With LDA, we obtain for Zn/Nb-substituted CaTiO3 in the perovskite structure (1 Ti-site Zn and 2 Ti-site Nb per 8 f.u.) (lowest-energy configuration found, zero stress, space group P1, pseudocubic axes with a ≤ b ≤ c) (remark: not checked against measurements; the cell is polar, so this may be a frozen ferroelectric's response; includes local shifts around the defects) an ionic dipole moment per unit volume from formal charges of 3.7 μC/cm2.